K2TaNbO6 (Fm-3m), neutral vacancy on the Ta sublattice (V(Ta)), 40-site supercell by r²SCAN => mean outward displacement of first-shell atoms from the defect site 0.124 Å, greatest distance moved by any host atom 0.124 Å
PdPtTe2Se2 (P3m1), neutral vacancy on the Te sublattice (V(Te)) (next to 3 Pd), 24-site supercell by GGA-PBEsol => mean outward displacement of first-shell atoms from the defect site 0.035 Å, greatest distance moved by any host atom 0.123 Å
In2GaP3 (Imm2), neutral vacancy on the Ga sublattice (V(Ga)), 30-site supercell by GGA-PBEsol => mean outward displacement of first-shell atoms from the defect site -0.217 Å, greatest distance moved by any host atom 0.288 Å
Pt3Ni3Sb2 (P-4m2), neutral vacancy on the Sb sublattice (V(Sb)) (next to 4 Ni and 8 Pt), 32-site supercell by GGA-PBEsol => mean outward displacement of first-shell atoms from the defect site -0.063 Å, greatest distance moved by any host atom 0.083 Å
PdAu (R-3m), neutral Pd on the Au site (Pd(Au)), 32-site supercell by r²SCAN => mean outward displacement of first-shell atoms from the defect site -0.017 Å, greatest distance moved by any host atom 0.022 Å
ordered WS0.5Se1.5 (P3m1), neutral vacancy on the W sublattice (V(W)) (next to 6 Se), 24-site supercell by r2SCAN+D3(BJ) => mean outward displacement of first-shell atoms from the defect site -0.015 Å, greatest distance moved by any host atom 0.084 Å
Au (Im-3m), neutral vacancy (V(Au)), 32-site supercell by GGA-PBE => mean outward displacement of first-shell atoms from the defect site -0.099 Å, greatest distance moved by any host atom 0.099 Å
cubic perovskite RbCaF3, neutral vacancy on the Rb sublattice (V(Rb)), 40-site supercell by r²SCAN (remark: doubtful: the cell's symmetry or starting geometry may have kept it from a lower structure) => mean outward displacement of first-shell atoms from the defect site 0.182 Å, greatest distance moved by any host atom 0.182 Å
ZnSe, neutral vacancy on the Zn sublattice (V(Zn)), 32-site supercell by GGA-PBEsol => mean outward displacement of first-shell atoms from the defect site -0.159 Å, greatest distance moved by any host atom 0.159 Å
α-Ge3N4, neutral vacancy on the Ge sublattice (V(Ge)) (site 1 of 2), 28-site supercell by r²SCAN => mean outward displacement of first-shell atoms from the defect site 0.102 Å, greatest distance moved by any host atom 0.529 Å
Ba2BiTaO6 (I4/m), neutral vacancy on the Ba sublattice (V(Ba)), 30-site supercell by GGA-PBE => mean outward displacement of first-shell atoms from the defect site 0.138 Å, greatest distance moved by any host atom 0.599 Å
Ti4MoN5 (C2/m), neutral N vacancy (next to 2 Mo and 4 Ti), 30-atom cell by r²SCAN => mean outward displacement of first-shell atoms from the defect site -0.056 Å, greatest distance moved by any host atom 0.179 Å
ZrPtGe2 (Pmn21), neutral vacancy on the Pt sublattice (V(Pt)), 32-site supercell by GGA-PBEsol => mean outward displacement of first-shell atoms from the defect site -0.116 Å, greatest distance moved by any host atom 0.221 Å
Zr4CN3 (R-3m), neutral vacancy on the C sublattice (V(C)), 32-site supercell by GGA-PBE => mean outward displacement of first-shell atoms from the defect site 0.075 Å, greatest distance moved by any host atom 0.076 Å
Nb3CN2 (Amm2), neutral vacancy on the C sublattice (V(C)), 30-site supercell by r²SCAN => mean outward displacement of first-shell atoms from the defect site 0.037 Å, greatest distance moved by any host atom 0.040 Å
ordered In0.5Ga0.5N (R3m), neutral vacancy on the N sublattice (V(N)) (next to 3 Ga and 1 In), 28-site supercell by GGA-PBE => mean outward displacement of first-shell atoms from the defect site 0.066 Å, greatest distance moved by any host atom 0.322 Å
MoSeTe (Cm), neutral vacancy on the Te sublattice (V(Te)) (site 1 of 4), 24-site supercell by r2SCAN+rVV10 => mean outward displacement of first-shell atoms from the defect site -0.082 Å, greatest distance moved by any host atom 0.151 Å
ScCu2N2I (P-6m2), neutral Cu vacancy, 24-atom cell by r²SCAN => mean outward displacement of first-shell atoms from the defect site 0.124 Å, greatest distance moved by any host atom 0.160 Å
Ti2HfCN2 (P-3m1), neutral vacancy on the Ti sublattice (V(Ti)), 24-site supercell by GGA-PBEsol => mean outward displacement of first-shell atoms from the defect site 0.076 Å, greatest distance moved by any host atom 0.099 Å
In2Ga2Se3Te (P3m1), neutral Se on the Te site (Se(Te)), 32-site supercell by PBE+D3(BJ) => mean outward displacement of first-shell atoms from the defect site -0.036 Å, greatest distance moved by any host atom 0.037 Å
Ga3Al5Sb8 (Cm), neutral Al-on-Sb antisite (site 6 of 6), 32-atom cell by r²SCAN => mean outward displacement of first-shell atoms from the defect site -0.085 Å, greatest distance moved by any host atom 0.114 Å
TiZrCN (P4/mmm), neutral Ti vacancy, 32-atom cell by r²SCAN => mean outward displacement of first-shell atoms from the defect site 0.189 Å, greatest distance moved by any host atom 0.210 Å
2H-CuAlO2, neutral Al on the Cu site (Al(Cu)), biaxially strained by -2.4% in the (0001) plane, cell of 32 atoms by GGA-PBE => mean outward displacement of first-shell atoms from the defect site 0.027 Å, greatest distance moved by any host atom 0.027 Å
GeSi2O6 (C2), neutral Si vacancy, 36-atom cell by GGA-PBEsol => mean outward displacement of first-shell atoms from the defect site -0.089 Å, greatest distance moved by any host atom 0.474 Å